Computed values

Crystal  Symmetry  System  Method  Remark  Result
(101̄0)-oriented Nb₂CrFe₃ surface  P6₃/mmc  film thickness 4.2 Å  DFT-PBEsol  -  work function Φ 4.31 eV
Au₁₀Zn₂Bi  P1̄  neutral Au vacancy (14-fold site), calculated in a cell of 26 atoms  HSEsol  -  density of electronic states g(E) within roughly 0.4 eV on either side of the Fermi level 0.274 states/eV per atom
L12 Fe3Pt  Pm-3m  Li substituting for Fe, 1 in 24  DFT-HSE06  doubtful: it includes the strain energy of another functional's geometry  ΔE_sub -1.32 eV
PdV2S2Se4  C2/m  -  rVV10  -  lowest zone-center optical phonon frequency (negative if imaginary) 72.10 cm-1
(1 1 0)-oriented titanium monotelluride surface  Pnma  film thickness 9.7 Å  DFT-HSE06  doubtful: it includes the strain energy of another functional's geometry  specific surface energy 1.06 J/m^2
KMnTe2  I-4m2  -  vdW-DF-C09  -  net magnetic moment μ 1.00 μB/atom
MgNiP  P4/nmm  (100) surface, 11.3 Å film  r2SCAN+rVV10  -  work function Φ 4.26 eV
IrSn  P-3m1  Mo substituting for Sn, 1 in 18  DFT-PBEsol  -  density of electronic states g(E) within roughly 0.4 eV on either side of the Fermi level 0.438 states/eV per atom
KCuFCl₂  I4/mcm  Br dopant on a Cl site, site fraction 1/12  DFT (LDA)  -  density of electronic states g(E) within roughly 0.4 eV on either side of the Fermi level 0.238 states/eV per atom
SrCaAuAl  Amm2  (010) surface, 4.4 Å film  DFT-r2SCAN  doubtful  density of electronic states g(E) within roughly 0.2 eV on either side of the Fermi level 0.639 states/eV per atom
CdIn2O4  I41/amd  Te substituting for Cd, 1 in 4  DFT (LDA)  -  net spin magnetization integrated over the cell 0.077 μB; highest spin magnetic moment among all atomic sites 0.024 μB
eulytite (bismuth orthosilicate)  -  Cr dopant on a Si site, site fraction 1/6  DFT-r2SCAN  -  a-axis length 10.36 angstrom; average distance from the dopant site to its 4 nearest neighbors 1.767 angstrom; relative change in volume per atom 1.400 %